[DFT-HSE06] TiMn4Mo in F-43m (remark: doubtful: the average over energy may be far from the value at the Fermi level itself, and can even change the other way): density of states within about 0.2 eV of the Fermi energy = 0.784 states/eV per atom
[LAK] NbMo3CN3 in P3m1, +0.8% biaxial strain in the (0001) plane: density of states within about 0.2 eV of the Fermi energy = 0.318 states/eV per atom
[DFT-HSE06] MgAuAs in P6₃/mmc, on the lattice of MgAuP: density of states within about 0.2 eV of the Fermi energy = 0.107 states/eV per atom
[N12] ZrMoCrN₃ in Imm2: density of states within about 0.2 eV of the Fermi energy = 0.620 states/eV per atom
[DFT (LDA)] SnSeTe in C2/m, -0.5% biaxial strain in the (100) plane (remark: doubtful: the average over energy may be far from the value at the Fermi level itself, and can even change the other way): density of states within about 0.2 eV of the Fermi energy = 0.408 states/eV per atom
[DFT-r2SCAN] TiNb₄Mo in F-43m: density of states within about 0.2 eV of the Fermi energy = 1.026 states/eV per atom, G_VRH = 46.65 GPa, Hill-averaged Young's modulus = 128.3 GPa, C11 = 240.5 GPa, C12 = 136.0 GPa, C44 = 43.24 GPa
[DFT-PBEsol] Zr4RuSi4 in C2/m: density of states within about 0.2 eV of the Fermi energy = 0.480 states/eV per atom
[DFT-PBEsol] ScPd₂Ga₄ in R-3m: density of states within about 0.2 eV of the Fermi energy = 0.331 states/eV per atom